DFT results

crystal; case; theory; remark; surface–adsorbate Cl–O bond length [Å]
α-cristobalite SiO2(101) with 4.9 Cl per nm²; "surface Cl atom (bonded to O of the adsorbate; 0.6 Å above the adsorbate-free surface's top heavy atom) beside reacted O3 (turned into ClO3 (with Cl from the slab, on Si)), coverage 0.61 per nm²"; r²SCAN+rVV10; other products may be lower; 1.82